Simulation summary

DFT-PBE gives CrF4Li [No. 13] a density of 3.36 g/cm³ and a cohesive energy of 4.48 eV/atom.
DFT-HSE06 predicts that O9Sr4Ta2 [No. 164] has a volume of 15.3 Å³ per atom.
r2SCAN+rVV10 predicts that GeK2Lu2Se5 [No. 160] has a volume of 26.6 Å³ per atom.
DFT-r2SCAN gives GeLuV [No. 139] a density of 8.60 g/cm³, a cohesive energy of 4.97 eV/atom and a states at Fermi level of 0.317 per eV per atom.
r2SCAN+U predicts that O15V7 [No. 8] has a volume of 13.7 Å³ per atom.
PBEsol+DMFT at 600 K with a fixed double counting predicts that hexagonal nickel monoselenide (double counting: fixed, kelvin: 600) has a magnetic ions' share of the states at the poorer edge of the gap by DMFT, taken as 0 if there is no gap or a wide band sets it of 0.0 %.
DFT-r2SCAN predicts that Ba8Mn2O9 [No. 115] has an energy of formation of -2.49 eV per atom.
r2SCAN+rVV10 gives Cd2Se4Th [No. 66] a shear modulus of 27.3 GPa and a Young's modulus of 71.9 GPa.
DFT-PBE predicts that ScTe2Tl [No. 166] has a calculated least direct gap of 0.50 eV.
r2SCAN+rVV10 with independent particles and HSE06's gap, where absorption reaches 1 per μm predicts that CuLuS2 [No. 62] (gap: HSE06, wavelength: 589, thickness: 500) (remark: by direct transitions alone, 0.36 eV above the indirect gap) has a photon energy at which absorption reaches 1 per μm of 3.03 eV.
r2SCAN+rVV10 predicts that C9Na [No. 65] has a density of 1.97 g/cm³, a cohesive energy of 7.02 eV/atom and a states at Fermi level of 0.202 per eV per atom.
DFT-r2SCAN predicts that NaPt6Zn4In [Cmmm] has a volume of 15.1 Å³ per atom.